Simulation summary

According to GGA-PBEsol, rhombohedral NbAu₃ in R3̄m has a calculated band gap of 0.00 eV.

At the rMGGAC level, tetragonal Al₅As₄Sb in I4̄m2 shows an average electron effective mass of 0.36 m₀.

At the GGA-PBEsol level, ZrCrAu8 in P4/m shows a C33 of 207.6 GPa, a C44 of 65.80 GPa, a maximum spin magnetic moment on a single atom of 3.495 μB, a Poisson's ratio from the Hill-averaged bulk and shear moduli of 0.378, a polycrystalline longitudinal sound velocity of 3.675 km/s and a transverse wave speed c_T in a polycrystalline solid of 1.628 km/s.

According to PET-MAD-S 1.6 (machine-learned potential), CdPb2SnTe4 in P2/m has a lowest q = 0 optical phonon frequency ν_opt (minus sign if imaginary) of 14.63 1/cm.

At the rVV10 level, triclinic CaVBr₅Cl in P1 shows a bulk modulus B of 14 GPa.

At the rVV10 level, rhombohedral GePTe₃ in R3̄ shows a volume of 30.9 A^3/atom.

At the r²SCAN level, CsAcSeS in P2/m shows a highest Gamma-point phonon wavenumber of the calculated cell of 216.7 1/cm and an E_mix (ref. CsAcS₂ and CsAcSe₂, both R3̄m) of 8.279 meV atom⁻¹.

At the vdW-DF2 level, rhombohedral AlSe in R3̄m (fixed AlTe cell) (remark: without LO-TO splitting) shows a highest phonon wavenumber at q = 0 (without LO–TO splitting) of 394 1/cm.

According to HSE06, orthorhombic Ba₂Zn₄Al₂SiGe in Amm2 (-2.25% strain applied along the [001] axis) has a volume of 21.8 A^3/atom.

According to GGA-PBEsol, Sc3HfAl2Rh6 in Immm has a mean separation ⟨d⟩ between aluminum and its 8 closest neighbors of 2.708 Å.

At the Tersoff (force field) level, GeSi5 in Imm2 (-1.5% uniaxial strain along [010]) shows an energy difference ΔE with respect to the unstrained lattice of 2.029 meV atom⁻¹ and a tension-positive uniaxial stress of -2.098 GPa.

According to GGA-PBEsol, monoclinic Ru₂Co₂Ni in P2/m ((001) plane strained biaxially by -2%) has a volume of 11.5 A^3/atom.

At the LDA level, PdNi in Pm-3m shows an electronic DOS in a window of about ±0.2 eV centered on the Fermi energy of 1.642 states/eV per atom, an average Fermi velocity of 3.087 10⁵ m/s and a maximum spin magnetic moment on a single atom of 0.000 μB.

According to HLE17, monoclinic ScGe₂SbSe₅ in Cm has a direction-averaged hole mass m_h (harmonic mean) of 0.271 m₀.

According to BEEF-vdW, tetragonal Co₂IrZn in P4/mmm has a calculated band gap of 0.00 eV.

At the GGA-PBEsol level, BaSrCa2P2O in I4mm (+1% uniaxial strain along [001], other dimensions held) (remark: without LO-TO splitting) shows a highest phonon wavenumber at q = 0 (without LO–TO splitting) of 383 1/cm.